DFT results

When a surface O atom (bonded to 3 Hf, and to Hf of the adsorbate; 1.5 Å below the adsorbate-free surface's top heavy atom) beside the adsorbed product of the step O-H* + O-Hf(NMe2)3* → (O)2Hf(NMe2)2* + HNMe2 (earlier: Hf(NMe2)4 binds at O-H and loses NMe2 as HNMe2) on hydroxylated monoclinic HfO2(-111), with 2.3 terminal OH and 2.3 bridging OH per nm² (coverage 0.76 per nm²) is calculated with r2SCAN on r2SCAN+rVV10 geometries (remark: the product may have lower forms), the ground-state Bader charge of O is -1.37 e and the Bader charge on O in the core-hole state, including the charge of the hole is -0.83 e.
We ran r2SCAN meta-GGA on a defect pair of a substitutional germanium impurity at the silicon site and a substitutional sulfur impurity at the oxygen site in quartz (SiO2) (P3_221) (charge 0, atom: O with 1 Si at 1.62 Å and 1 Ge at 1.74 Å, 1.7 Å from the defect) and found that its ground-state Bader charge of O is -1.45 e and its Bader charge difference Δq of O (defective minus pristine crystal) is 0.18 e.
We ran r2SCAN on r2SCAN+rVV10 geometries on a surface O atom (bonded to H and 2 Al, and to Hf of the adsorbate; donating 2 H bonds to O; level with the adsorbate-free surface's top heavy atom) beside the adsorbed product of the step O-H* + HfBr4 → O-HfBr3* + HBr on (0001)-oriented α-Al2O3 with its surface hydroxylated to 15.3 bridging OH per nm² (coverage 0.73 × 10¹⁴ cm⁻²) (remark: the product may have lower forms) and found that its ground-state Bader charge of O is -1.50 e and its Bader charge on O in the core-hole state, including the charge of the hole is -0.95 e.